At the optB88-vdW//rev-vdW-DF2 level, the dissociation of adsorbed COH into adsorbed CO and H on Rh(111) (remark: the same calculation in rev-vdW-DF2 missed its lab check) shows an intrinsic activation energy of the surface step, from the adsorbed reactant of 1.02 eV.